Simulation summary

compound	system	theory	remark	desorption energy of the etch product [eV]
α-AlF3(01-12) at its fivefold site	reaction Al(CF3COO)2* + F* → Al vacancy + AlF(CF3COO)2(g) at a top Al atom (originally bonded to 5 F), 1.92 nm² cell	rev-vdW-DF2//r2SCAN+rVV10	not checked against measurements; a state may be metastable	5.33
fluorinated (-111)-oriented slab of monoclinic HfO$_2$ with 18.3 × 10¹⁴ fluorine atoms per cm²	reaction Hf(CH3COO)4* → Hf vacancy + Hf(CH3COO)4(g) at a top Hf atom (originally bonded to 6 F; already out on the surface, 6.3 Å from its lattice site), reconstructed surface, 1.31 nm² cell	RPBE//r2SCAN+rVV10	not checked against measurements; crowded by its periodic images; includes a rearrangement of the surface; the surface has many rebuilt forms, and lower ones may exist; the surface is metastable, as it has a lower form	-0.32
five-coordinate site of GaF$_3$(01-12)	reaction Ga(acnac)3* → Ga vacancy + Ga(acnac)3(g) (acnac = 4-iminopent-2-en-2-olate) at a top Ga atom (originally bonded to 5 F), 2.01 nm² slab cell	HSE06-D3(BJ)//r2SCAN+rVV10	not checked against measurements; a state may be metastable	3.95